DFT results

Formula & Space group & Functional & Result \\
\hline
Tl5Se2Br & I4/mcm & r2SCAN+rVV10 & m$_{e}$* (DOS) 0.24 m_e; effective density of states for electrons at room temperature 2.9e+18 cm^-3; energy separation to the next conduction band 0.41 eV; m$_{h}$* 0.26 m_e; effective hole mass for density of states calculations 0.27 m_e; effective DOS N$_{v}$ (T = 300 K) 3.6e+18 cm^-3 \\
ordered Ca$_{3}$As$_{1.5}$P$_{0.5}$ & P2$_{1}$/c & r2SCAN+rVV10 & m$_{e}$* (DOS) 0.44 m_e; effective density of states for electrons at room temperature 7.4e+18 cm^-3; energy separation to the next conduction band 0.00 eV; m$_{h}$* 1.2 m_e; effective hole mass for density of states calculations 1.4 m_e; effective DOS N$_{v}$ (T = 300 K) 4.2e+19 cm^-3 \\
SrHgCd2F8 & Pmmm & DFT (r2SCAN) & m$_{e}$* (DOS) 0.51 m_e; effective density of states for electrons at room temperature 9e+18 cm^-3; energy separation to the next conduction band 3.03 eV; m$_{h}$* 4.5 m_e; effective hole mass for density of states calculations 7.7 m_e; effective DOS N$_{v}$ (T = 300 K) 5.3e+20 cm^-3 \\
GdOF & P4/nmm & DFT (r2SCAN) & m$_{e}$* (DOS) 5.3 m_e; effective density of states for electrons at room temperature 3.1e+20 cm^-3; separation between the lowest conduction band and the next one of the same spin 0.13 eV; m$_{h}$* 2.4 m_e; effective hole mass for density of states calculations 12 m_e; effective DOS N$_{v}$ (T = 300 K) 9.9e+20 cm^-3 \\